HSE06 hybrid DFT predicts that the (v_Si–S_C) defect complex in 4H-silicon carbide (most stable geometry for each charge state) (remark: not checked against measurements) has a lowest diagonal component of the elastic dipole tensor in its principal axes, for charge state -1 and a Fermi level at the valence band edge (positive if it swells the crystal) of 6.4 eV, a second-largest principal value of the elastic dipole tensor P_ij at q = -1 with the Fermi level at the valence band edge (positive sign for expansion) of 10.1 eV and a maximum eigenvalue of the elastic dipole tensor P_ij for q = -1 and E_F = E_VBM (positive = expansive) of 17.6 eV.
DD-r2SCAN gives the (Li_Ga–Hf_Ga) defect complex in β-gallium oxide (most stable geometry for each charge state) (remark: not checked against measurements) a lowest diagonal component of the elastic dipole tensor in its principal axes, for charge state -1 and a Fermi level at the valence band edge (positive if it swells the crystal) of 12.0 eV, a second-largest principal value of the elastic dipole tensor P_ij at q = -1 with the Fermi level at the valence band edge (positive sign for expansion) of 12.6 eV and a maximum eigenvalue of the elastic dipole tensor P_ij for q = -1 and E_F = E_VBM (positive = expansive) of 14.0 eV.